First-principles data

BiAuCa (10-12) [P63/mmc] was studied in r2SCAN+rVV10, where its work function equals 3.7 eV.
Within r²SCAN, Al4MnN5 (120) [I-4] is found to have a work function of 4.6 eV.
ZrCo2Ge (110) [Fm-3m] was studied in r²SCAN, where its work function equals 4.0 eV.
Within r²SCAN, SnRu2Lu (110) [Fm-3m] is found to have a work function of 4.2 eV.
Within r²SCAN, Ir3Mn (10-14) [R-3m] is found to have a work function of 5.1 eV.
Within r²SCAN, Fe2ZrGe2 (103) [I4/mmm] is found to have a work function of 4.3 eV.
The (210) surface of Mn2TiAl [Fm-3m] was studied in r²SCAN, where its work function equals 3.9 eV.
Within r²SCAN, Sn5Pd4Fe2Ti2Zr3 (102) [P42/nmc] is found to have a work function of 4.1 eV.
Within r2SCAN+rVV10, Sn2BaS2 (10-11) [P-3m1] is found to have a work function of 4.3 eV.
Tc4W (312) [I4/m] was studied in r²SCAN, where its work function equals 4.2 eV.
FeRe2B (10-10) [P63/mmc] was studied in r²SCAN, where its work function equals 4.9 eV.
Within r²SCAN, LuCa2S3 (10-12) [P-3m1] is found to have a work function of 2.0 eV.
The (110) surface of W2MnB4 [Immm] was studied in GGA-PBEsol, where its work function equals 4.9 eV.
CoSi (10-3) [P21/c] (nonmagnetic calculation) was studied in r²SCAN, where its work function equals 5.0 eV. Measurements on CoSi (P213) find a work function of 4.87 eV (polycrystal).
Cr6Ti5HfGe6 (110) [Amm2] was studied in r²SCAN, where its work function equals 3.6 eV.
CuCaN (101) [P42/mmc] was studied in r²SCAN, where its work function equals 2.4 eV.
Within r²SCAN, CrNaTe2 (10-10) [P63mc] is found to have a work function of 4.9 eV.
Within r²SCAN, the (010) surface of Mn4RhAl [Amm2] is found to have a work function of 4.0 eV.
MnNbSi (210) [Pnma] was studied in r²SCAN, where its work function equals 4.6 eV.
The (10-11) surface of Mn2Co4Si [R-3m] was studied in r²SCAN, where its work function equals 3.9 eV.
Within r²SCAN, NiMn3Sc2 (20-25) [R-3m] is found to have a work function of 3.6 eV.
MnCo3O8 (010) [Cmmm] was studied in r²SCAN, where its work function equals 7.2 eV.
Nb4As3 (130) [Cmcm] was studied in r²SCAN, where its work function equals 3.9 eV.
Within r²SCAN, WSi2 (100) [Pnma] is found to have a work function of 5.1 eV. In experiments on WSi2 (I4/mmm), the work function is 4.62 eV.